formula & space group & system & method & remark & result \\
\hline
α-Al2O3 & R-3c & Y on Al's site next to interstitial O, in its lowest form at each charge & HSE06 & not checked against measurements & relaxation volume at charge +1, Fermi level at the top of the valence band 21.9 Å^3; relaxation volume at charge +1, Fermi level at the bottom of the conduction band 30.1 Å^3 \\
β-Ga2O3 & C2/m, monoclinic & gallium-site magnesium paired with gallium-site calcium, ground-state configuration in each charge state & DD-r2SCAN & not checked against measurements & relaxation volume of the defect with charge 0 16.0 Å^3; dE_f/dε for biaxial strain in the (001) plane, tension positive, q = 0 -428 meV/%; ∂E_form/∂ε for [100] uniaxial loading with free lateral relaxation, tensile strain positive, charge 0 -152 meV/% \\
4H-SiC & P63mc, hexagonal & oxygen in an interstitial position paired with silicon-site aluminum, ground-state configuration in each charge state & HSE06 & not checked against measurements & relaxation volume of the defect with charge 0 13.0 Å^3; dE_f/dε for biaxial strain in the (001) plane, tension positive, q = 0 -290 meV/%; minimum ∂E_form/∂ε over orientations, uniaxial tension along [100] with lateral relaxation, charge state 0 -139 meV/%; strain sensitivity of the defect formation energy under [100] uniaxial tensile stress, signed maximum over orientations (q = 0) -66 meV/% \\
wurtzite GaN & P63mc, hexagonal & gallium-site iron paired with gallium-site beryllium, ground-state configuration in each charge state & HSE06 & not checked against measurements & relaxation volume at charge -1, Fermi level at the top of the valence band -6.1 Å^3; relaxation volume at charge -1, Fermi level at the bottom of the conduction band -12.2 Å^3; gradient of formation energy against tensile biaxial strain, (001) plane, charge -1, p-type limit (E_F at VBM) 135 meV/%; strain derivative of the defect formation energy for uniaxial stress along [100] (tensile strain positive), charge state -1, E_F at the VBM, minimum over defect orientations 45 meV/%; formation energy change per unit tensile strain under [100] uniaxial stress, highest value over orientations, q = -1, E_F at the valence band maximum 48 meV/% \\
monoclinic HfO2 & P21/c, monoclinic & hafnium-site lutetium paired with oxygen-site fluorine, ground-state configuration in each charge state & HSEsol & not checked against measurements & relaxation volume at charge -1, Fermi level at the top of the valence band 8.9 Å^3; relaxation volume at charge -1, Fermi level at the bottom of the conduction band 7.1 Å^3 \\